Sc₃IrO₆ (R3̄) by r²SCAN → shear modulus 64 GPa, Young's modulus E 174 GPa
ordered CoGe₀.₅Si₀.₅ (P2₁) by r²SCAN → volume per atom 11.2 Å3/atom